Simulation summary

According to r²SCAN, VSi<sub>2</sub>/InAlP<sub>2</sub>(110) has an interface energy of 1.72 J/m². According to r²SCAN, ZrCu5 on In2AsP(110) has an interface energy of 0.44 J/m². At the r²SCAN level, TiAl<sub>2</sub>/AlGaN<sub>2</sub>(000-1) shows an interface energy of 0.01 J/m². According to r²SCAN, Hf<sub>2</sub>Ga<sub>3</sub>/3C-SiC(001) has an interface energy of 2.17 J/m². At the r²SCAN level, TiH<sub>2</sub>/β-Ga<sub>2</sub>O<sub>3</sub>(001) shows an interface energy of -1.26 J/m². According to r²SCAN, Ti2AlN on Ge(110) has an interface energy of -0.49 J/m². According to r²SCAN, Na on CdS(10-10) has an interface energy of -2.40 J/m². At the r²SCAN level, TiOs on Ga2AsSb(001) shows an interface energy of 1.04 J/m². At the r²SCAN level, HfPd<sub>3</sub>/Si(111) shows an interface energy of 0.80 J/m². According to r²SCAN, ZrOs/GaN(000-1) has an interface energy of 1.80 J/m². At the r²SCAN level, AuGa on AlGaN2(10-10) shows an interface energy of 1.26 J/m². At the r²SCAN level, Pd2Si on β-Ga2O3(100) shows an interface energy of 1.85 J/m². According to r²SCAN, Os/ZnS(110) has an interface energy of 2.34 J/m². According to r²SCAN, YSn<sub>3</sub>/Ge(001) has an interface energy of 0.27 J/m². According to r²SCAN, IrGa on β-Ga2O3(010) has an interface energy of 1.13 J/m². At the r²SCAN level, LaB6 on AlN(000-1) shows an interface energy of 1.96 J/m². According to r²SCAN, TiSi/Ga<sub>2</sub>AsP(110) has an interface energy of 1.30 J/m². According to r²SCAN, NiSi/Si(110), with interfacial O has an interface energy of 0.18 J/m². At the r²SCAN level, WSi<sub>2</sub>/Si(001), with interfacial Ba shows an interface energy of 1.61 J/m². At the r²SCAN level, Fe<sub>3</sub>Si/diamond(110) shows an interface energy of 4.71 J/m². At the r²SCAN level, HfOs/N-terminated diamond(001) shows an interface energy of 1.90 J/m². At the r²SCAN level, TiRe/4H-SiC(000-1) shows an interface energy of 2.10 J/m². According to r²SCAN, Ru/CdS(000-1) has an interface energy of 1.11 J/m². At the r²SCAN level, ReO<sub>3</sub>/c-BN(001) shows an interface energy of -3.58 J/m².